MoCo4Pt in F-43m; DFT (LDA); lowest optical phonon at the zone centre (negative if imaginary): 70.08 cm⁻¹
Ag2Te2Se in C2/m, -4.5% equibiaxial strain in (001); M11-L; computed band gap: 0.00 eV
V2CO in P63/mmc, under +3.6% shear between [0001] and [1-100]; HISS; density of states within about 0.2 eV of the Fermi level: 0.285 states/eV per atom; energy relative to the unstrained cell: 3.236 meV/atom; shear stress: 3.203 GPa
Ca3In4O9 in R32; LAK (remark: doubtful: it includes the strain energy of another functional's geometry); energy of formation: -2.38 eV per atom
Ag3HfF7 in Cm, -2.4% axial strain in the [100] direction; DFT (r2SCAN); energy relative to the unstrained cell: 1.055 meV/atom; uniaxial stress, positive in tension: -0.871 GPa
Hf2ZrTiO8 in I-42m; DFT-PBEsol; energy of formation: -3.49 eV per atom
Sc4AlSiNO8 in P21/c; MACE-MPA-0 (machine-learned potential) (remark: without LO-TO splitting); top optical phonon: 1007 cm⁻¹
C56H62Ge2 in P-1; rVV10; volume: 9.1 Å³ per atom